According to PBEsol, ordered Sn₀.₅Si₀.₅O₂ (Cmmm, No. 65) ((001) biaxial strain, ε = -1%) has a maximum first-shell bond length around silicon of 1.869 Å and an εzz (z normal to the (001) plane) of 0.693 %. According to PBEsol, MnP-type NiSi (10 GPa) has a maximum first-shell bond length around silicon of 2.615 Å and a relative volume variation of -4.839 %. According to r2SCAN, SnSi5Ge6 (Pm) (+0.8% uniaxial strain along [100]) has a maximum first-shell bond length around silicon of 2.464 Å and an average Poisson strain of -0.150 %. According to PBE, TiGeSi (P2, No. 3) (4 GPa) has a maximum first-shell bond length around silicon of 3.262 Å and a relative volume variation of -2.977 %. At the PBE level, orthorhombic PdSi ((001) biaxial strain, ε = -0.75%) shows a maximum first-shell bond length around silicon of 2.750 Å and an εzz (z normal to the (001) plane) of 0.811 %. At the PBEsol level, ordered Ge₀.₅Si₀.₅O₂ (Cmmm, No. 65) ([010] axis strained uniaxially by +3%) shows a maximum first-shell bond length around silicon of 1.814 Å and an average Poisson strain of -0.215 %. At the LDA level, Si₂GeO₆ (C222, No. 21) ((001) biaxial strain, ε = +1%) shows a maximum first-shell bond length around silicon of 1.614 Å and an εzz (z normal to the (001) plane) of -1.279 %. At the PBE level, Ru₂CoNiSi₈ (P2/m, No. 10) (1.5 GPa) shows a maximum first-shell bond length around silicon of 2.796 Å and a relative volume variation of -0.915 %.